[ωB97X-D3(BJ)] gaseous OsBr2, name: osmium dibromide: Os-Br distance (center to ligand) = 2.353 Å, Br-Os-Br angle = 180 degrees